Simulation summary

SrSn3Nb8O24 (space group P1); DFT (r2SCAN); formation energy: -2.71 eV per atom